Computed values

| Crystal | Space group | Case | Functional | Remark | Result |
|---|---|---|---|---|---|
| rock-salt ZrP | - | - | r2SCAN meta-GGA | without LO-TO splitting | highest optical phonon frequency at Γ 313 cm-1 |
| SrAl2HfO6 | R32, no. 155 | at 8 GPa | r2SCAN meta-GGA | - | V/N 10 Å³/atom |